Computed values

| Formula | Case | Functional | Remark | Result |
|---|---|---|---|---|
| bare Ru(0001) | reaction HfCp2Cl2 → Hf(C5H5)2Cl* + Cl* (HfCp2Cl2 = dichlorobis(cyclopentadienyl)hafnium) at a full inhibitor layer of acetic acid (bound by AcOH → C2H3O2* + ½ H2; 7.6 per nm²), 1.57 nm² cell, gas at 10 Pa | transition-state theory on optB88-vdW//r²SCAN+rVV10 | not checked against measurements; a surface atom is drawn up, over an unknown barrier; an inhibitor lifts off the surface, over an unknown barrier; from a constrained structure, not a true saddle; includes a rearrangement of the surface; the inhibitors move aside, over an unknown barrier; with estimated vibrations | log10(k/s⁻¹) from the adsorbed state at 250 °C -23.5 |
| amorphous Si3N4 with surface densities of 4.3 NH2 and 4.3 NH per nm² | reaction [CH3O3S]* + Hf(NMe2)4 → NMe2* + [CH3O3S]Hf(NMe2)3 (Hf(NMe2)4 = tetrakis(dimethylamido)hafnium) at a full inhibitor layer of methanesulfonic acid (bound by MeSO3H + NH2* → CH3SO3* + NH3; 3.4 per nm²), cell footprint 1.16 nm², gas pressure set to 10 Pa | transition-state theory on ωB97M-V//r²SCAN+rVV10 | not checked against measurements; a higher saddle may lie on the way; an unconfirmed saddle; its edge-sharing tetrahedra may be unusually reactive; one patch of a glass that a learned potential made; the slab has a lower form; with estimated vibrations | log10(k/s⁻¹) from the adsorbed state at 250 °C -22.7 |
| amorphous SiO2 with 4.1×10¹⁴ OH/cm² | reaction [C6H4N3]* + Mo(CO)6 → [C6H4N3]Mo(CO)5* + CO at a full inhibitor layer of benzotriazole (bound by benzotriazole + OH* → C6H4N3* + H2O; 2.1 per nm²), less one molecule per cell,, cell footprint 1.45 nm², gas pressure set to 10 Pa | transition-state theory on rev-vdW-DF2//r²SCAN+rVV10 | not checked against measurements; from a constrained structure, not a true saddle; one patch of a glass that a learned potential made; the reference layer relaxed to a lower form; the slab has a lower form; with estimated vibrations | log10(k/s⁻¹) from the adsorbed state at 250 °C -1.1 |
| amorphous Al2O3 with 7.2×10¹⁴ OH/cm² | reaction O-H* + Ru(tmm)(CO)3 → O-Ru(CO)3(tmm·H)* (Ru(tmm)(CO)3 = tricarbonyl(trimethylenemethane)ruthenium) at a full inhibitor layer of ethanol (bound by EtOH + OH* → C2H5O* + H2O; 5.4 per nm²), less one molecule per cell,, cell footprint 1.11 nm², gas pressure set to 10 Pa | transition-state theory on ωB97M-V//r²SCAN+rVV10 | not checked against measurements; one patch of a glass that a learned potential made; the slab has a lower form; with estimated vibrations | log10(k/s⁻¹) from the adsorbed state at 250 °C -18.0 |
| amorphous Ta2O5 with 4.7×10¹⁴ OH/cm² | reaction O-H* + Ru(EtCp)(NC4H4) → O-Ru(NC4H4)* + EtCpH (Ru(EtCp)(NC4H4) = (ethylcyclopentadienyl)(pyrrolyl)ruthenium), cell footprint 1.27 nm², gas pressure set to 10 Pa | transition-state theory on rev-vdW-DF2//r²SCAN+rVV10 | this method missed its lab check on sticking probabilities; one patch of a glass that a learned potential made; the slab has a lower form; with estimated vibrations | log10(k/s⁻¹) from the adsorbed state at 250 °C -7.7 |
| bare W(110) | reaction MoCp2H2 → C10H11Mo* + H* (by C-H scission; MoCp2H2 = bis(cyclopentadienyl)dihydridomolybdenum) at a full inhibitor layer of (dimethylamino)trimethylsilane (bound by SiMe3(NMe2) → SiC5H14N* + ½ H2; 2.0 per nm²), 1.48 nm² cell, gas at 10 Pa | transition-state theory on optB88-vdW//r²SCAN+rVV10 | not checked against measurements; from a constrained structure, not a true saddle; other bonds change too; the inhibitors move aside, over an unknown barrier; the top may be a constrained point on the way into the layer; with estimated vibrations | log10(k/s⁻¹) from the adsorbed state at 250 °C -10.2 |
| amorphous HfO2 with 6.7×10¹⁴ OH/cm² | reaction Ru(C6H6)(chd) → Ru(C6H6)* + chd (Ru(C6H6)(chd) = (benzene)(1,3-cyclohexadiene)ruthenium), cell footprint 1.19 nm², gas pressure set to 10 Pa | transition-state theory on rev-vdW-DF2//r²SCAN+rVV10 | this method missed its lab check on sticking probabilities; a higher saddle may lie on the way; a lower path may exist; a structure isn't fully relaxed; crowded by its periodic images; one patch of a glass that a learned potential made; the saddle covers only part of the step; the saddle may be that of another motion; with estimated vibrations | log10(k/s⁻¹) from the adsorbed state at 250 °C -16.3 |
| clean (110) facet of Mo | reaction GaCl3 → GaCl2* + Cl* at a full inhibitor layer of (dimethylamino)trimethylsilane (bound by SiMe3(NMe2) → SiC5H14N* + ½ H2; 2.0 per nm²), cell footprint 1.54 nm², gas pressure set to 10 Pa | transition-state theory on rev-vdW-DF2//r²SCAN+rVV10 | not checked against measurements; a lower path may exist; from a constrained structure, not a true saddle; the inhibitors move aside, over an unknown barrier; the top may be a constrained point on the way into the layer; with estimated vibrations | log10(k/s⁻¹) from the adsorbed state at 250 °C -3.8 |
| hydroxylated monoclinic ZrO2(-111), with 4.5 bridging OH per nm² | reaction MoCl5 → MoCl4* + Cl* at a full inhibitor layer of aniline (bound by aniline + OH* → C6H6N* + H2O; 2.3 per nm²), less one molecule per cell,, 1.33 nm² cell, gas at 10 Pa | transition-state theory on rev-vdW-DF2//r²SCAN+rVV10 | not checked against measurements; with estimated vibrations | log10(k/s⁻¹) from the adsorbed state at 400 °C 9.7 |
| bare TiN(100) | reaction [CH3S]* + MoCl5 → Cl* + [CH3S]MoCl4 at a full inhibitor layer of methanethiol (bound by MeSH → CH3S* + ½ H2; 6.2 per nm²), 1.78 nm² cell, gas at 10 Pa | transition-state theory on rev-vdW-DF2//r²SCAN+rVV10 | not checked against measurements; from a constrained structure, not a true saddle; its electronic state is in doubt; the adsorbed precursor is ionized, so this holds only at about one per cell; with estimated vibrations | log10(k/s⁻¹) from the adsorbed state at 400 °C 3.3 |